crednerite (CuMnO$_2$); r2SCAN; E$_{form}$: -1.5 eV/atom